When FeGaIrO6 (P-31c) is calculated with r²SCAN+U, the Ir–O nearest-neighbor distance is 1.93 Å, the Ga–O nearest-neighbor distance is 1.96 Å and the Fe–O nearest-neighbor distance is 2.04 Å.
We ran r²SCAN+rVV10 on GeHfTe (P4/nmm, #129) and found that its nearest-neighbour spacing d(Ge–Ge) is 2.63 Å, its Hf–Ge nearest-neighbor distance is 2.82 Å and its Hf–Te nearest-neighbor distance is 2.94 Å.
We ran r2SCAN meta-GGA on BaMg2OsH8 (P42/mmc) and found that its Os–H nearest-neighbor distance is 1.69 Å, its Mg–H nearest-neighbor distance is 1.95 Å and its Ba–H nearest-neighbor distance is 2.68 Å.
When GdLiO₂ (Pnma, #62) is calculated with r2SCAN meta-GGA, the Li–O nearest-neighbor distance is 1.90 Å and the Gd–O nearest-neighbor distance is 2.24 Å.
We ran r2SCAN meta-GGA on LiMoS₂ (P1̄, #2) and found that its Mo–S nearest-neighbor distance is 2.35 Å and its Li–S nearest-neighbor distance is 2.52 Å.
We ran r2SCAN meta-GGA on O₂Rh (P4₂/mnm, #136) and found that its Rh–O nearest-neighbor distance is 1.95 Å.
When Ag₂FeGeSe₄ (Pmn2₁, #31) is calculated with r2SCAN meta-GGA, the Ge–Se nearest-neighbor distance is 2.38 Å, the Fe–Se nearest-neighbor distance is 2.40 Å and the Ag–Se nearest-neighbor distance is 2.61 Å.
When BaO₄Sr₃ (Pm3̄m, #221) is calculated with r2SCAN meta-GGA, the Ba–O nearest-neighbor distance is 2.64 Å and the Sr–O nearest-neighbor distance is 2.64 Å.